AcOH(10-10) (R-3m), 4.8 Å film by r²SCAN -> ionisation energy 3.84 eV
Pt2SSe3, sheet by HSE06 (remark: doubtful) -> ionisation energy 6.41 eV
LaBiO3 (R-3), (0001) surface, 9.9 Å film by HSE03 -> ionisation energy 2.61 eV
Zn3S2Te (P63mc), (10-10) surface, 10.3 Å film by HSE03+SOC -> ionisation energy 4.98 eV
HgIn4Se3(110) (Pmn21), 12.0 Å film by r²SCAN -> ionisation energy 4.37 eV
MnY2AsO8(100) (I-4m2), 3.5 Å film by PBEsol -> ionisation energy 5.39 eV
AgAs2 (P21/c), (001) surface, 15.4 Å film by vdW-DF-cx -> ionisation energy 4.88 eV
IrCuK2H6(11-20) (P-3m1), 5.6 Å film by r²SCAN -> ionisation energy 3.22 eV
Rb2CuAuCl2Br4 (I4/mmm), (100) surface, 14.8 Å film by PBEsol -> ionisation energy 5.99 eV
In4N3As(11-20) (P3m1), 7.3 Å film by PBEsol+D3(BJ) -> ionisation energy 4.86 eV
chalcopyrite CuBSe2(110), 5.6 Å film by LDA -> ionisation energy 5.55 eV
Sb4S3Te3 (P2/m), sheet, 2 layers by rMS-RPBEl -> ionisation energy 4.78 eV
R-Nb2O5 (C2/m), (010) surface, 9.6 Å film by PBEsol -> ionisation energy 6.29 eV; vs measured: Nb2O5 (phase not stated): ionisation energy = 7.79 eV
SrCaCu2P2 (P-3m1), (11-20) surface, 4.0 Å film by r²SCAN -> ionisation energy 3.50 eV
K2CdSnS4 (I-42m), (001) surface, 16.8 Å film by TASK -> ionisation energy 5.87 eV
cristobalite-type germania(100) (P41212), 5.0 Å film by PBEsol+D3(BJ) -> ionisation energy 8.19 eV
SnHfO4, (001) film, about 10 Å thick (on the ordered crystal's own axes) by GAM -> ionisation energy 6.66 eV
potassium tetrafluoromanganate(III) (P21/c), (010) surface plane, 11.5 Å film by HSE06 -> ionisation energy 7.44 eV
Al2SSe2(010) (Imm2), 11.3 Å film by PBEsol -> ionisation energy 6.20 eV
AgBSe2 (P-1), sheet, 2 layers by r2SCAN+rVV10 -> ionisation energy 5.69 eV
MgV2O2F8, sheet by PBEsol -> ionisation energy 9.78 eV
GaZn2AgS4, (100) film, about 11 Å thick ({110} on the underlying tetragonal axes) by HISS+SOC -> ionisation energy 7.29 eV
HfSeHBr (R3m), sheet, 1 layer by rVV10 (remark: doubtful) -> ionisation energy 6.23 eV
Al2InAs3(100) (Pmn21), 8.2 Å film by PBEsol -> ionisation energy 5.28 eV